Formula & Space group & System & Functional & Remark & Result \\
\hline
β-Si3N4 & P63/m & Si on N's site next to Si on N's site & hybrid DFT (HSE06) & - & binding energy of the complex (positive if bound) for Fermi energy at the valence band edge -0.69 eV; binding energy of the complex (positive if bound) for Fermi energy at mid-gap 3.14 eV; binding energy of the complex (positive if bound) for neutral defects 4.71 eV \\
C$_{16}$H$_{8}$F$_{4}$N$_{2}$S$_{2}$ & P2$_{1}$/c, #14 & V$_{\mathrm{N}}$ center & DD-RSH-CAM & - & E(1+/0) - E$_{VBM}$ 0.66 eV; donor ionization energy (1+/0) 4.64 eV; acceptor ionization energy (0/1-) 3.70 eV; E$_{CBM}$ - E(0/1-) 1.61 eV \\
monoclinic gallium telluride & C2/m, #12 & H$_{\mathrm{i}}$ center, in the growth that favours it most & r2SCAN+rVV10 with HSE06 band edges & - & defect formation energy at the valence band maximum (q = +1) 0.92 eV; defect formation energy at the valence band maximum (q = 0) 2.22 eV; defect formation energy at the valence band maximum (q = -1) 2.57 eV \\
strontium digallide & P6/mmm, #191 & (0001) facet, Sr termination above 2 Ga and, on the other side, 2 Ga termination above Sr & DFT (r2SCAN) & - & avg. surface energy γ$_{s}$ 1.08 J/m^2; average of the principal surface stresses (mean of both faces, tension positive) -0.6 N/m \\
AgMg2InSe4 & I-42m & Fe on Mg's site & r2SCAN+rVV10 with HSE06 band edges & - & zero-phonon energy for electron capture at a centre of charge +1 1.29 eV; reorganization energy for electron capture by the q = +1 defect 0.20 eV; mean phonon energy E$_{ph}$ for capture of an electron by the +1 charge state 26 meV; Huang–Rhys factor S (lower bound, electron capture, q = +1) 7.7; classical barrier for nonradiative electron capture in the +1 charge state 1.51 eV; free-to-bound emission peak (radiative electron capture, initial q = +1) 1.09 eV \\
PaOI2 & R3m & - & r2SCAN+rVV10 & - & computed E$_{g}$^dir 0.07 eV; computed E$_{g}$^SOC 0.00 eV \\
ordered Sr$_{0.2}$Ca$_{0.8}$O & C2/m, #12 & Ca$_{\mathrm{Sr}}$ center, in the growth that favours it most & r2SCAN with HSE06 band edges & Its formation energy is below zero at every Fermi level, so either the crystal takes up this defect in bulk, or a competing phase that would limit it isn't listed & defect formation energy at the valence band maximum (q = 0) -0.13 eV \\
α-alumina & - & Zr$_{\mathrm{Al}}$-C$_{\mathrm{O}}$ pair & hybrid DFT (HSE06) & C_O–Zr_Al(+5) may not be converged; the host may rearrange around C_O–Zr_Al(+5); C_O(+4) may not be converged & binding energy of the complex (positive if bound) for (C$_{\mathrm{O}}$–Zr$_{\mathrm{Al}}$)[5+] formed from C$_{\mathrm{O}}$[4+] + Zr$_{\mathrm{Al}}$[1+] -1.26 eV \\
In$_{2}$SnBi$_{2}$ & C2/m, #12 & (010) facet, In$_{2}$SnBi$_{2}$ termination above In$_{2}$SnBi$_{2}$ & r2SCAN+rVV10 & - & surface energy per unit area 0.42 J/m^2 \\
Zn$_{4}$Ta$_{2}$O$_{9}$ & P-3c1, #165 & (10-10) facet, Zn$_{2}$O$_{2}$ termination above O & DFT (r2SCAN) & - & surface energy per unit area 0.95 J/m^2 \\
Sr$_{2}$Zn$_{4}$AlSi$_{3}$ & P-4m2, #115 & (001) facet, half a plane of Sr termination above Si & DFT (r2SCAN) & - & work function 2.57 eV \\
baddeleyite (zirconia) & - & V$_{\mathrm{O}}$-Ca$_{\mathrm{Zr}}$ pair & DFT (r2SCAN) & the host may rearrange around Ca_Zr–v_O(+2); a lower state of Ca_Zr–v_O(+2) may be missing; the host may rearrange around Ca_Zr(0) & binding energy of the complex (positive if bound) for (Ca$_{\mathrm{Zr}}$–V$_{\mathrm{O}}$)[2+] formed from Ca$_{\mathrm{Zr}}$[0] + V$_{\mathrm{O}}$[2+] 0.84 eV \\